First-principles data

When the $\mathrm{Hf_{Pd}}^{0}$ defect (site 2 of 5) in HfPd$_{14}$Ag (space group P4/mmm, No. 123) (32-atom supercell, elemental reference states) is calculated with r²SCAN+SOC (remark: doubtful: it includes the strain energy of another functional's geometry), the formation enthalpy is -3.21 eV.
We ran GGA-PBEsol on the $\mathrm{Cr_{Pd}}^{0}$ defect in L12 CrPd$_{3}$ (space group Pm$\bar{3}$m, No. 221) (32-site supercell, μ_Cr at the Cr-rich limit) and found that its formation enthalpy is 0.48 eV.
We ran GGA-PBEsol on the $\mathrm{V_{N}}^{0}$ defect (next to 2 Ti and 4 Zr) in ZrTi$_{2}$N$_{3}$ (space group I4/mmm, No. 139) (30-atom supercell, elemental reference states) and found that its formation enthalpy is 3.16 eV.
When the $\mathrm{Hf_{Rh}}^{0}$ defect in Hf$_{3}$Rh$_{2}$CuGaAl$_{2}$ (space group Cm, No. 8) (27-atom supercell, elemental reference states) is calculated with HSE06 hybrid DFT (remark: doubtful: it includes the strain energy of another functional's geometry), the formation enthalpy is 4.76 eV.